First-principles data

crystal	symmetry	system	theory	remark	result
hexagonal boron nitride	P63mc, no. 186	wurtzite phase	r2SCAN	-	q_Bader(B), 4-fold N-coordinated site 2.25 e; q_Bader(N), 4-fold B-coordinated site -2.25 e
monoclinic hafnium dioxide	-	oxygen divacancy, O sites with 4 Hf ligands, mean bond length 2.20 Å, and 3 Hf ligands, mean bond length 2.08 Å, net spin moment 1 μB when the charge is +1 and 0 μB when it is 0	HSE06 + one-dimensional multiphonon theory	other routes probably dominate; depends on where the coupling is taken; such values missed their lab check badly, and real capture can be far faster	direct MPE electron capture cross section at 300 K (initial charge +1) 4.9e-17 cm²; direct MPE electron capture cross section at 150 K (initial charge +1) 3.5e-17 cm²; direct MPE electron capture cross section at 450 K (initial charge +1) 8.5e-17 cm²; direct multiphonon electron capture coefficient at 300 K for the defect in charge state +1 4.6e-10 cm³/s; local Arrhenius activation energy of the electron-capture cross-section σ_n at about 300 K, trap charge +1 before capture 0.03 eV
corundum (aluminium oxide)	-	complex formed by Zn incorporated on the Al sublattice and Ga incorporated on the Al sublattice, charge 0, spin 1/2, about C1 symmetry, nucleus: O with 3 Al at 1.84 to 1.92 Å and 1 Zn at 2.16 Å, 2.66 Å from the atom with the most spin	r2SCAN on HSE06 geometries	HSE06, which gave the structure, may spread the hole too far; in a test radical the isotropic part was over 25% off the all-electron value	isotropic ¹⁷O HFCC -5.54 MHz; anisotropic part b of the ¹⁷O hyperfine interaction (A∥ = a_iso + 2b) -6.96 MHz
Ga-O bond-breaking step in the aqueous HCl etching of In, Ga, Zn or Sn oxide (e.g. IGZO or ITO, modeled by the Ga(OH)2(H2O)-OIn(OH)2(H2O) cluster)	-	with 3 extra waters treated explicitly, 1 mol L⁻¹ preassembled etchant, metal first coordinates the incoming group	ωB97M-V/SMD//B3LYP-D4	this method missed its lab check; the metal has fewer neighbors than in many solids, so may react far more easily than its film; the metal may hold too few waters; ωB97M-V's barriers on metals are below measured ones; forms with a further bridge, which can be much lower, were left out	gas-phase electronic energy term in the Gibbs free energy barrier ΔG‡ at 25 °C 64.0 kJ/mol; implicit solvation contribution to the free energy barrier at 25 °C -27.6 kJ/mol; ZPE contribution to ΔG‡ at 25 °C -4.9 kJ/mol; thermal enthalpy component of the free energy barrier at 25 °C 1.2 kJ/mol; -TΔS term in the Gibbs free energy barrier at 25 °C -2.6 kJ/mol
defective anatase TiO2 (16 f.u. cell, 4 Ti → Sb, 1 Ti vacancy)	-	space group P1, fully optimized lattice, most stable atomic arrangement found, axes referred to ideal anatase with a ≤ b	PBEsol	not checked against measurements; includes local shifts around the defects	mean Ti polar displacement ⟨u_a⟩ 0.010 Å; mean polar off-centring of titanium along the b axis 0.007 Å; average c-axis polar displacement of titanium atoms 0.000 Å; ionic polarisation using formal charges 1.6 μC cm⁻²
Ge at the coincidence interface of Cu(111) with Si-terminated 3C-SiC(111)	-	substituting on the most compressed Cu site, one solute atom per 0.72 nm², matched at 13:9 surface cells, rotated by 13.9°, SiC strained by -1.4% and -1.4%	r2SCAN	not checked against measurements; an idealized interface, with no sites tried inside the SiC	solute segregation energy, referenced to a substitutional site in bulk Cu (negative values favour segregation) -0.03 eV
surface step Ir(C2H4)* → Ir* + C2H4* on the Al/Ir-terminated (110) facet of IrAl at 5.9 AlCl/nm² precoverage	-	slab area 1.02 × 10⁻¹⁴ cm² per cell	r2SCAN+rVV10//rev-vdW-DF2	the same calculation in rev-vdW-DF2 missed its lab check on clean surfaces' barriers; the layer rearranges into a higher form than its reference, and a lower one may exist; only an estimate, as no saddle converged; the clean surface's value is doubtful	E_TS(covered) − E_TS(clean), both relative to the gas phase -0.99 eV
monoclinic gallia	-	complex formed by Li incorporated on the Ga sublattice and Al incorporated on the Ga sublattice, charge -2, on the Ga site with 6 O at 1.94 to 2.07 Å, atom: O with 1 Ga at 1.79 Å, 1 Al at 1.80 Å and 1 Li at 2.03 Å, 1.8 Å from the defect	r2SCAN ΔSCF	such values missed their lab check	O 1s core-level shift relative to the same site in the perfect crystal -1.72 eV; O 1s XPS chemical shift vs. the mean of all oxygen sites in the defect-free crystal -1.94 eV; initial-state term of ΔE_B(O 1s) (defective minus perfect crystal, same site) -1.98 eV; screening contribution to the O 1s binding-energy shift with respect to the corresponding site in the pristine crystal 0.26 eV
Si0.5Ge0.5(100)(2×1) surface with one chlorine atom bonded to each end of every dimer	-	surface Ge atom (bonded to Cl and 2 Ge, and to F of the adsorbate; 2.1 Å below the adsorbate-free surface's top heavy atom) beside reacted XeF2 (split into Xe (with no bond to the surface), F (on Ge and Si) and F (on Si)), surface concentration Γ = 0.82 nm⁻²	r2SCAN ΔSCF on r2SCAN+rVV10 geometries	its lab check passed, but had no case like this; one random arrangement of the alloy; a 3p hole stands in for the 3d one; other products may be lower	BE(Ge 3d5/2) relative to E_vac of the surface prior to adsorption (single-line experimental calibration) 36.70 eV; binding energy offset of the germanium 3d5/2 photoemission peak from the substrate's own peak 1.72 eV; Ge 3d5/2 core-level shift excluding final-state screening, relative to the same line of the substrate 1.43 eV; ΔBE_final(Ge 3d5/2) vs. substrate peak 0.29 eV
HZO	Pc, no. 7	S incorporated on the O sublattice, O site, CN = 2 Hf + 1 Zr, ⟨d⟩ = 2.11 Å, M = 1 μB (q = +3) and 0 μB (q = +2), metastable geometry for q = +2	DD-r2SCAN	one charge is never the lowest (negative U); such values missed their lab check	emission FWHM at 0 K for electron capture in charge state +3 0.67 eV
Si(100)-(2×1) with two Cl atoms per dimer, one at each end	-	Al atom (in CH4Al; bonded to H and C, and to 2 Cl of the surface) of reacted AlHMe2 (split into CH4AlCl (with Cl from the slab, on Cl) and CH3 (on Si)), surface concentration Γ = 0.85 nm⁻²	HSE06 ΔSCF on r2SCAN+rVV10 geometries	its lab check passed, but had no case like this; its calibration, in a metal, may not carry over; other products may be lower	BE(Al 2p3/2) relative to E_vac of the surface prior to adsorption (single-line experimental calibration) 78.85 eV
Pca2₁ Hf0.5Zr0.5O2 with 6.25% Er on cation sites, compensated by vacancies on 1.56% of O sites	-	epitaxial constraint: polar phase (111), biaxial strain -2%, orientation of lowest energy for this phase, 1 SQS, Hf15Zr15Er2O63	r2SCAN	not checked against measurements	shortest axis of the pseudocubic unit cell 5.044 Å; middle pseudocubic lattice parameter 5.075 Å; longest pseudocubic lattice parameter 5.225 Å
amorphous Ta39Al14N47 with one added Sb atom	-	largest-void insertion with ionic relaxation, mean of the per-site values	PBEsol on r2SCAN geometries	the same calculation in r2SCAN missed its lab check; a learned potential made the glass; other atoms move most in some hops; single hops understate the barrier to diffusion	activation energy of the lowest-barrier elementary jump 2.23 eV; solution energy at the transition state of the lowest-barrier hop (bulk Sb reference) 4.41 eV
zinc-blende ZnS(110), with one H2S for each top Zn, a third of them split into SH and H	-	band of the rock of SH2 bonded to Zn (mixed with the wag of SH2 bonded to Zn; the higher in wavenumber of 2 such; one mode per cell) at the reacting site after the step S-H* + MoO2Cl2 → S-MoO2Cl* + HCl, 1.2 nm² cell	PBEsol	not checked against measurements; the product may have lower forms	IR intensity per cell from the dynamic dipole normal to the surface 1.2 km/mol
amorphous SiO2 with 2.1 OSiMe3 and 2.1 OH per nm²	-	etch step (*O)3Si(OH) + HF(g) + HF(g) → (*O)2SiF(OH) + *OH + HF(g) (HF breaking the Si-O back bond, with a second HF as the proton's relay), at the Si that starts bonded to O at 1.60, O at 1.61, O at 1.62 and O at 1.65 Å, whose 1.60 Å bond breaks, 1.45 nm² cell	transition-state theory on r2SCAN+rVV10	this method missed its lab check on barriers; a higher saddle may lie on the way; one patch of a glass that a learned potential made; one site of one small amorphous model; the products lie above the transition state	log10 of the rate constant in s⁻¹ for reaction from the adsorbed state at 25 °C -12.0; log10 of the rate constant in s⁻¹ for reaction from the adsorbed state at 250 °C -2.2; log10 of the rate constant in s⁻¹ for reaction from the adsorbed state at 600 °C 2.9
the transition state for diffusion of O into the Si-terminated Mo3Si(110) surface	-	the most weakly bound atom of an adsorbed layer of 10.3 O atoms/nm² (7 per cell), with the others left on the surface, between its most stable site up to 2.15 Å deep and that 2.15 to 4.3 Å deep	rev-vdW-DF2	-	height h of O above the top atoms of the bare surface -2.38 Å; shortest O–Si distance 1.70 Å; shortest O–Mo distance 2.03 Å; distance from O to its nearest O neighbor in the adlayer 2.87 Å; atoms-in-molecules (AIM) charge of oxygen -1.43 e
gaseous Rh(hfac)(CO)	-	name: carbonyl(hexafluoroacetylacetonato)rhodium	G0W0@ωB97X-D3(BJ)//ωB97X-D3(BJ)	not checked against measurements	binding energy of occupied level 19, counted from the highest, with levels of like energy grouped 17.2 eV; binding energy of occupied level 20, counted from the highest, with levels of like energy grouped 17.7 eV; binding energy of occupied level 21, counted from the highest, with levels of like energy grouped 18.7 eV; binding energy of occupied level 22, counted from the highest, with levels of like energy grouped 18.8 eV; binding energy of occupied level 23, counted from the highest, with levels of like energy grouped 19.5 eV; binding energy of occupied level 24, counted from the highest, with levels of like energy grouped 20.6 eV
freestanding (100)-oriented antipolar Pbca ZrO2 thin film with a thickness of 6 cation layers	-	indices referred to a 10.1 × 5.3 × 5.1 Å cell, 1 × (2 N substituting for 3 O) per 27 Å² surface cell on each side	r2SCAN+rVV10	not checked against measurements; the bare film is only metastable	oxygen-to-nitrogen exchange reaction energy of the bare film with NH3, evolving H2O, per 3 O replaced by 2 N (negative when favoured) 5.046 eV; ionisation energy minus that of the adsorbate-free film (taken from the bulk valence band edge, mean of both sides) -1.64 eV
amorphous In-Ga-Zn oxide (In:Ga:Zn = 1:1:2)	-	In atom (bonded to 5 O; 2.72 Å from the defect) at interstitial H (charge -1; as a hydroxyl; nearest metals Zn at 2.5 Å, Zn at 2.6 Å, Zn at 2.6 Å, Zn at 2.6 Å and In at 2.7 Å)	r2SCAN	not checked against measurements; a learned potential made the glass; it may ionize in a larger cell; metals trap two of the electrons, and in HSE06 such forms are almost never as stable as charge +1; includes a lasting rearrangement of the glass; without the cell's charged background, about 0.2 eV higher per unit of positive charge; with the core hole its sign may differ	initial-state ΔBE(In 1s) vs. the In mean in the defect-free film 0.07 eV; In 1s binding energy shift in the initial-state approximation, relative to the same atom without the defect -0.02 eV
V_O + H near the interface of m-HfO2(001) on amorphous SiO2	-	a-SiO2 side of interface 1, d = 2.0 Å	HSE06	one site in one model; a nearby site is lower; a lower state of another sort isn't counted; includes a wider rearrangement of the stack; not checked against measurements	binding energy (positive if bound) relative to interstitial H 3.2 Å into the amorphous SiO2 (Fermi level at the CBM of monoclinic HfO2) 1.64 eV
wurtzite AlN	P63mc	Ca on Al's site next to Zr on Al's site, charge -1, spin 1/2, about Cs symmetry, nucleus: Al with 4 N at 1.84 to 1.90 Å, 3.21 Å from the atom with the most spin, mean of 2 alike	r2SCAN on HSE06 geometries	-	site spin magnetisation (Voronoi-cell integration) 0.011 electrons
cubic boron arsenide	F-43m, no. 216	Pd incorporated on the B sublattice	DD-RSH-CAM	less sure for a partly filled d or f shell	transition level ε(+/0) measured from the VBM 0.59 eV; transition level ε(+/0) measured down from the CBM 1.20 eV; transition level ε(0/-) measured from the VBM 1.18 eV; transition level ε(0/-) measured down from the CBM 0.61 eV
gallium(III) arsenide	-	Ta at an interstitial site, charge +1, spin 1, about C3v symmetry, nucleus: Ga with 4 As at 2.38 to 2.55 Å and 1 Ta at 2.69 Å, 2.69 Å from the atom with the most spin, mean of 3 alike	r2SCAN on HSE06 geometries	-	site spin magnetisation (Voronoi-cell integration) 0.044 electrons
cubic carbon	Fd-3m, no. 227	complex formed by Ge at a substitutional site and Be at a substitutional site, charge -1, spin 1/2, about C3v symmetry, nucleus: C with 4 C at 1.53 to 1.55 Å, 4.95 Å from the atom with the most spin, mean of 3 alike	DD-PBE0 on HSE06 geometries	-	¹³C Fermi contact term a 18.0 MHz; dipolar ¹³C hyperfine coupling constant T (A∥ = a_iso + 2T) 1.95 MHz; site spin magnetisation (Voronoi-cell integration) 0.016 electrons